{"compound": "Zr3W3Ge2Si", "space_group": "P-62m, #189", "method": "r2SCAN", "remark": "without LO-TO splitting", "top zone-centre optical mode [cm-1]": 426}